Computed values

Task: estimate the transition-state theory on rev-vdW-DF2//r²SCAN+rVV10 (no better than guessing on published processes) result for the initial uptake of (benzene)(1,3-cyclohexadiene)ruthenium with no inhibitor on clean Ru(0001) surface versus an a-Al2O3 surface with 7.2 OH groups per nm² (precursor at 10 Pa) (remark: this method missed its lab check on sticking probabilities; first steps on ideal surfaces, not a film's selectivity; one patch of a glass that a learned potential made; the limits are for a further step that takes 1 s or no time; the slab has a lower form; this approach missed its lab check on selectivity; uptake on Al2O3 may be too low; uptake on Ru(0001) may be too high).
Answer: upper limit of log10 of the uptake rate on Ru(0001) over that on Al2O3 (150 °C) 9.8, upper limit of log10 of the uptake rate on Ru(0001) over that on Al2O3 (250 °C) 11.6 and upper limit of log10 of the uptake rate on Ru(0001) over that on Al2O3 (350 °C) 12.8